{"formula": "AlTaO4 (aluminum orthotantalate)", "sg": "Cmc21, orthorhombic", "case": "at 6 GPa", "xc": "PBEsol", "density [g/cm³]": 6.607, "mean distance to the nearest neighbour [Å]": 1.829, "mean distance from the Al site to its 7 nearest neighbours [Å]": 2.186, "experiment": "AlTaO4 (alumotantite, Pbcn) at ambient pressure: density 7.47 g/cm³"}
{"formula": "PbAl2HfO6", "sg": "R32", "xc": "PBEsol", "density [g/cm³]": 8.523, "mean distance to the nearest neighbour [Å]": 1.973, "lattice constant a [Å]": 5.301, "lattice constant c [Å]": 12.86, "mean distance from the Pb site to its 12 nearest neighbours [Å]": 2.676}
{"formula": "TiO2 (titanium(IV) oxide)", "sg": "Fd-3m, cubic", "xc": "LDA", "density [g/cm³]": 1.875, "mean distance to the nearest neighbour [Å]": 1.791, "lattice constant a [Å]": 8.271, "mean distance from the Ti site to its 4 nearest neighbours [Å]": 1.791, "experiment": "TiO2 (orthorhombic): density 4170 kg/m³ (293 K)"}
{"formula": "Ni (nickel)", "xc": "PBE", "density [g/cm³]": 8.968, "mean distance to the nearest neighbour [Å]": 2.486, "lattice constant a [Å]": 3.516, "mean distance from the Ni site to its 12 nearest neighbours [Å]": 2.486, "experiment": "density 8.9 g/cm³ (fcc, 298 K), a = 3.52 Å (fcc, 298 K)"}